crystal; space group; theory; result
MgCaSr2O4; #65; r²SCAN; "harmonic mean of the directional hole effective masses 1.064 m0; frequency of the highest optical mode at Γ in the computed cell 527.9 cm^-1"
Sc2NO; R-3m; MACE-MPA-0 (machine-learned potential); incompressibility 169 GPa